At the r²SCAN+rVV10 level, antipolar orthorhombic (Pbca) Hf0.5Zr0.5O2 with La on 3.12% of the cation sites and P on 3.12% of the cation sites (stress-free, one quasi-random Hf15Zr15LaPO64 cell) (remark: not checked against measurements) shows a shortest pseudocubic lattice parameter of 5.030 Å, an intermediate pseudo-cubic cell parameter of 5.105 Å and a largest pseudocubic lattice parameter of 5.270 Å.